Simulation summary

[DFT-PBEsol] TiCu2Ir (space group Fm-3m): volume per atom = 13.0 Å³/atom